DFT-r2SCAN predicts that H_i in amorphous Ga2O3 (180-atom sample no. 3, Fermi level at the conduction band minimum, against ½H2) (remark: a learned potential made the glass; the activation energy is too high, to judge by measurements) has a combined formation (lowest) and long-range migration energy, E_f + Eb, in the +1 charge state of 0.93 eV.

r2SCAN+rVV10 gives a short-circuited CoSi2(001)/HfO2(001)/CoSi2(001) capacitor with a ferroelectric Pca2_1 film and Co-terminated electrodes (8 cation planes thick, fluorite-type CoSi2 strained to fit the film, abrupt single-domain model, polarization counted from cubic fluorite, planes counted from the interface that the polarization points away from) (remark: not checked against measurements; the electrode is strained by up to 5.6%) an out-of-plane polar shift between the cation and anion sublattices at cation layer 2 of 0.34 Å, an out-of-plane polar shift between the cation and anion sublattices at cation layer 3 of 0.35 Å, an out-of-plane polar shift between the cation and anion sublattices at cation layer 4 of 0.35 Å, an out-of-plane polar shift between the cation and anion sublattices at cation layer 5 of 0.35 Å, an out-of-plane polar shift between the cation and anion sublattices at cation layer 6 of 0.36 Å and an out-of-plane polar shift between the cation and anion sublattices at cation layer 7 of 0.39 Å.

r2SCAN ΔSCF predicts that Au_{Si}–Al_{Si} in Si (elemental silicon) (charge -2, atom: Au with 3 Si at 2.36 Å and 1 Al at 2.47 Å, part of the defect) (remark: such values missed their lab check, which had only other elements; the reference defect: the ground state's spin is unsure; one k-point can split like atoms by about 0.3 eV; the frozen core may make Au's shifts too large) has an initial-state contribution to the Au 4f core-level shift relative to substitutional Au on the Si site in charge state -1 of -0.49 eV.

rev-vdW-DF2 gives the reaction CCHCH(O)CHCC* + O* → CCHCH(O)CCC* + OH* on Ru(10-11) (remark: not checked against measurements) a surface reaction energy ΔE, each adsorbate in its own cell of 0.94 eV.

binary-encounter-Bethe (BEB) theory on Hartree-Fock orbitals with an ωB97M-V threshold gives gaseous dmae (name: 2-dimethylaminoethoxyl radical) (remark: not checked against measurements) a Maxwellian electron-impact ionization rate coefficient at Te = 2 eV of 2.8e-16 m³/s, a Maxwellian electron-impact ionization rate coefficient at Te = 3 eV of 2.1e-15 m³/s, a Maxwellian electron-impact ionization rate coefficient at Te = 5 eV of 1.4e-14 m³/s and a Maxwellian electron-impact ionization rate coefficient at Te = 10 eV of 8.2e-14 m³/s.

B2GP-PLYP-D3(BJ)//ωB97X-D3(BJ) gives F atom loss from gaseous TiF4(AsH3) to form TiF3(AsH3) (remark: not checked against measurements) a bond dissociation energy at 0 K of 5.52 eV.

HSE06 + Boltzmann transport with a constant mean free path gives Na2Tl (No. 20) (r2SCAN structure, axes a < c < b) (remark: the same calculation in r2SCAN missed its lab check; its Fermi surface is small, so slight doping could change this greatly) a weak-field ordinary Hall coefficient at 295 K with the magnetic field along the a axis of 1.95 ×10⁻¹⁰ m³/C, a low-field ordinary Hall constant at 295 K for a field applied along the b direction (positive if hole-like) of -115 ×10⁻¹⁰ m³/C, an ordinary weak-field Hall coefficient at 295 K with the field along the c axis (negative for electron-like carriers) of -137 ×10⁻¹⁰ m³/C and an orientationally averaged weak-field ordinary Hall coefficient at 295 K of -83.4 ×10⁻¹⁰ m³/C.

DFT-r2SCAN predicts that Y on Nb's site in ferroelectric LiNbO3 (R3c) has a number of unpaired spins in charge state +4 of 0.0, a number of unpaired spins in charge state +2 of 0.0, a number of unpaired spins in charge state -1 of 1 and a number of unpaired spins in charge state -2 of 0.0.